Computed values

Crystal, System, Functional, Remark, Result
pristine (111) facet of Ag, "ordered monolayer of the phosphonic acid C12H11O3P (R-PO(OH)2 → RPO3H* + ½ H2, R = biphenyl-4-yl), 4.63 molecules/nm², 2 per cell", rev-vdW-DF2, not checked against measurements, "reaction energy per molecule (from the uncoated surface and the gas, negative if favourable) -1.74 eV; reaction energy per area (from the uncoated surface and the gas, negative if favourable) -8.0 eV/nm²; work function of the uncoated surface 4.78 eV"
"bare CoSi2(111), ending in a Si-Co-Si trilayer", "ordered monolayer of the amine C10H6F17N (R-NH2 → RNH2*, R = 1H,1H,2H,2H-perfluorodecyl), 3.28 molecules per nm², 2 per cell", r2SCAN+rVV10 on rev-vdW-DF2 geometries, not checked against measurements, "reaction energy per molecule (from the uncoated surface and the gas, negative if favourable) -1.73 eV; work function of the uncoated surface 5.34 eV"
unmodified RuO2 (110) surface, "ordered monolayer of the thiol C8H18S (R-SH → RS* + H*, R = octyl, H* on a surface anion), 2.55 molecules/nm², 1 per cell", BEEF-vdW on rev-vdW-DF2 geometries, "not checked against measurements; r2SCAN+rVV10's magnetism here may be an artefact; without spin, though the layer may be magnetic", "reaction energy per molecule (from the uncoated surface and the gas, negative if favourable) -2.20 eV"
adsorbate-free rutile-type SnO2(110), "ordered monolayer of C6H6O (R-OH → RO* + H*, R = phenyl, H* on a surface anion), 2.33 molecules/nm², 1 per cell", optB88-vdW on rev-vdW-DF2 geometries, not checked against measurements; sensitive to the slab's thickness, "reaction energy per molecule (from the uncoated surface and the gas, negative if favourable) -2.41 eV"
"Si(110), with one H on each top Si atom", "ordered monolayer of the alkyne C14H26 (Si-H* + R-C≡CH → Si-CH=CHR*, R = dodecyl), 3.19 molecules per nm², 2 per cell", BEEF-vdW on rev-vdW-DF2 geometries, not checked against measurements, "reaction energy per molecule (from the uncoated surface and the gas, negative if favourable) -2.63 eV"
pristine (0001) facet of Ti, "ordered monolayer of the amine C10H6F17N (R-NH2 → RNH2*, R = 1H,1H,2H,2H-perfluorodecyl), 3.37 molecules/nm², 1 per cell", BEEF-vdW on rev-vdW-DF2 geometries, "not checked against measurements; r2SCAN+rVV10's magnetism here may be an artefact; without spin, though the layer may be magnetic", "reaction energy per molecule (from the uncoated surface and the gas, negative if favourable) -1.83 eV"
adsorbate-free rutile-type TiO2(110), "ordered monolayer of the phosphonic acid C10H6F17O3P (R-PO(OH)2 → RPO3H* + H*, R = 1H,1H,2H,2H-perfluorodecyl, H* on a surface anion), 3.49 molecules/nm², 2 per cell", rev-vdW-DF2, not checked against measurements; sensitive to the slab's thickness, "reaction energy per molecule (from the uncoated surface and the gas, negative if favourable) -2.77 eV; reaction energy per area (from the uncoated surface and the gas, negative if favourable) -9.6 eV/nm²"
bare monoclinic HfO2(-111) substrate, "ordered monolayer of the carboxylic acid C8H8O2 (R-COOH → RCOO* + H*, R = benzyl, H* on a surface anion), 4.58 molecules/nm², 2 per cell", r2SCAN+rVV10 on rev-vdW-DF2 geometries, not checked against measurements, "reaction energy per molecule (from the uncoated surface and the gas, negative if favourable) -2.57 eV"
adsorbate-free rutile-type GeO2(110), "ordered monolayer of the amine C18H39N (R-NH2 → RNH2*, R = octadecyl), 4.2 molecules/nm², 3 per cell", rev-vdW-DF2, not checked against measurements; sensitive to the slab's thickness; not every molecule is bonded to the surface, "reaction energy per molecule (from the uncoated surface and the gas, negative if favourable) -2.82 eV; reaction energy per area (from the uncoated surface and the gas, negative if favourable) -11.9 eV/nm²"
pristine (0001) facet of Co, "ordered monolayer of the thiol C12H26S (R-SH → RS* + ½ H2, R = dodecyl), 4.76 molecules/nm², 1 per cell", rev-vdW-DF2, not checked against measurements, "reaction energy per molecule (from the uncoated surface and the gas, negative if favourable) -2.64 eV; reaction energy per area (from the uncoated surface and the gas, negative if favourable) -12.6 eV/nm²; work function of the uncoated surface 5.22 eV"
pristine (111) facet of Pt, "ordered monolayer of the sulfonic acid C18H38O3S (R-SO3H → RSO3* + ½ H2, R = octadecyl), 3.75 molecules/nm², 1 per cell", r2SCAN+rVV10 on rev-vdW-DF2 geometries, not checked against measurements, "reaction energy per molecule (from the uncoated surface and the gas, negative if favourable) -2.11 eV; work function of the uncoated surface 5.84 eV"
unmodified ZrN (100) surface, "ordered monolayer of the carboxylic acid C5H10O2 (R-COOH → RCOO* + ½ H2, R = butyl), 3.82 molecules/nm², 2 per cell", optB88-vdW on rev-vdW-DF2 geometries, not checked against measurements, "reaction energy per molecule (from the uncoated surface and the gas, negative if favourable) -3.52 eV"